Simulation summary

formula, space group, functional, theoretical energy band gap [eV]
La3Sr2C10, "I4/mmm, tetragonal", r2SCAN meta-GGA, 0.00